{"compound": "WPt3(100)", "space_group": "#139", "system": "t_film = 7.8 Å", "method": "EAM (force field)", "surface energy γ [J/m2]": 2.2}
{"compound": "rutile titania(110)", "system": "t_film = 13.0 Å", "method": "r2SCAN", "average distance from each atom to its closest neighbor [Å]": 1.865, "distance between the top and bottom atomic planes of the slab [Å]": 12.51, "shortest interatomic distance [Å]": 1.787}